{"compound": "HCOOH adsorbed on Rh(211) precovered with 1.7 acac per nm²", "system": "1.78 nm² cell, acac: acetylacetonate", "method": "optB88-vdW//rev-vdW-DF2", "remark": "the same calculation in rev-vdW-DF2 missed its lab check on clean surfaces; the clean surface's cell may differ in width", "change in adsorption energy relative to the clean surface (positive = weaker binding) [eV]": 0.02}
{"compound": "CH2OH on the Ru(0001) surface at a cod precoverage of 1.3 molecules nm⁻²", "system": "1.59 nm² cell, cod: 1,5-cyclooctadiene", "method": "r2SCAN+rVV10//rev-vdW-DF2", "remark": "the same calculation in rev-vdW-DF2 missed its lab check on clean surfaces; the clean surface's cell may differ in width", "change in adsorption energy relative to the clean surface (positive = weaker binding) [eV]": 0.15}